Simulation summary

crystal & case & theory & remark & isotropic hyperfine parameter a(⁶⁹Ga) [MHz] & dipolar hyperfine coupling T(⁶⁹Ga) (A∥ = A$_{iso}$ + 2T) [MHz] \\
\hline
wurtzite GaN & Co$_{Ga}$ defect, charge +1, spin 5/2, about C3v symmetry, nucleus: Ga with 4 N at 1.94 to 1.99 Å, 3.2 Å from the atom with the most spin, mean of 3 alike & DD-PBE0 on HSE06 geometries & the isotropic part lacks core polarization & -1.29 & 1.61 \\
monoclinic Ga$_2$O$_3$ & Mg$_{Ga}$–C$_{O}$ complex, charge 0, spin 1/2, on the O site with 3 Ga at a mean 1.91 Å and the Ga site with 6 O at a mean 2.00 Å, about C1 symmetry, nucleus: Ga with 6 O at 1.89 to 2.09 Å, 4.47 Å from the atom with the most spin & PBEsol on HSE06 geometries & the isotropic part lacks core polarization & 28.8 & 1.39 \\